Computed values

Formula, Symmetry, Case, Functional, Remark, Result
tantalum ruthenium boride (TaRuB), "Pmma, no. 51", (201) facet, DFT-r2SCAN, -, surface energy per unit area 3.13 J/m2
manganese iron tantalum oxide (Mn2FeTaO6), "R3, no. 146", -, r2SCAN+U, -, modulus of elasticity in shear 64 GPa; elastic modulus (E) 171 GPa
Ge5Te6(13-1) slab, "C2, no. 5", -, DFT-r2SCAN, may be polar, surface energy per unit area 0.18 J/m2
half-Heusler ScNiSb, F-43m, "(210) surface, no spin", DFT-r2SCAN, -, surface energy per unit area 1.62 J/m2
lead lutetium oxide (PbLu2O2), "I4/mmm, no. 139", -, DFT-r2SCAN, -, net spin moment 0.00 μB per atom
Dy2Fe12Al5, R3m, (01-11) surface, DFT-r2SCAN, -, surface energy per unit area 1.94 J/m2
Ba2Ti3Nb4O18, P21/c, -, "an optimally tuned hybrid (PBE-based, with a spin-orbit correction)", -, calculated lowest direct band gap minus fundamental band gap from the optimally tuned hybrid 0.09 eV
alpha-titanium aluminium carbide 312(10-11) slab, -, -, DFT-PBEsol, -, surface energy per unit area 2.43 J/m2
In2SbAs, "P-4m2, no. 115", substitutional vanadium impurity at the In site, "the study of a defect (r2SCAN+rVV10, against HSE06's band edges)", -, defect formation energy at mid-gap under the most favorable growth conditions 1.47 eV
indium sulfide (In4S3), "Pnnm, no. 58", -, r2SCAN+rVV10, -, net spin moment 0.00 μB per atom
Pb2TeSe, "R-3m, no. 166", -, DFT-r2SCAN, -, calculated density 8.04 g/cm³; formation energy with respect to competing phases 8 meV/atom; energy of cohesion 3.19 eV/atom
CaAl2Ge2O8, "P-3, no. 147", -, DFT-HSE06, -, calculated direct band gap 5.79 eV; calculated band gap including spin-orbit coupling 5.68 eV; calculated density 3.41 g/cm³; formation energy with respect to competing phases 13 meV/atom